a single Pt adatom on Ag(110) by GGA-PBEsol (remark: the same calculation in r2SCAN+rVV10 missed its lab check on barriers; the adatom is metastable, as it's lower once it enters or rearranges the surface) -> hopping barrier in the direction with the second-lowest diffusion barrier 2.019 eV, energy barrier for the exchange mechanism with a surface atom 0.306 eV
a single Fe adatom on Si(100)-(2×1), with one H on each dimer atom by HSE06//r²SCAN+rVV10 (remark: the same calculation in r2SCAN+rVV10 missed its lab check on barriers; the adatom is metastable, as it's lower once it enters or rearranges the surface; it may sink or react before it hops; it lies within the top layers, so is no ordinary adatom; assumes that the spin changes freely along the path) -> hopping barrier in the direction with the second-lowest diffusion barrier 1.153 eV
a single S adatom on bare InP(110) by HSE06//r²SCAN+rVV10 (remark: the same calculation in r2SCAN+rVV10 missed its lab check on barriers; probably depends on the cell's size) -> hopping barrier in the direction with the second-lowest diffusion barrier 1.081 eV
Cr/InAs(110) (single adatom, bare surface) by HSE06//r²SCAN+rVV10 (remark: the same calculation in r2SCAN+rVV10 missed its lab check on barriers; the adatom is metastable, as it's lower once it enters or rearranges the surface; it may sink or react before it hops; it lies within the top layers, so is no ordinary adatom; the saddle lies beneath the surface) -> hopping barrier in the direction with the second-lowest diffusion barrier 0.703 eV